First-principles data

Task: estimate the HSE06 hybrid DFT result for the point defect Ag_Zr in monoclinic O2Zr (#14) (charge 0, spin 1/2, about C1 symmetry, nucleus: Zr with 7 O at 2.06 to 2.25 Å, 4.76 Å from the atom with the most spin) (remark: a lower, rearranged state exists; the isotropic part is numerically unsure by about 3 MHz; the isotropic part lacks core polarization).
Answer: ⁹¹Zr Fermi contact term A_iso -3.33 MHz